Calculated properties

Within HSE06 on r2SCAN geometries, an O atom (bonded to 2 Ga and 1 Zn; 3.82 Å from the defect) at an O vacancy (charge +2; the missing O was bonded to 1 In, 1 Ga and 2 Zn; nearest metals Zn at 2.2 Å, Zn at 2.4 Å, In at 2.4 Å, Ga at 3.0 Å and In at 3.6 Å) in amorphous InGaZnO4 (remark: such values missed their lab check; a learned potential made the glass; includes a lasting rearrangement of the glass) is found to have a C_Q(¹⁷O) of 4.09 MHz.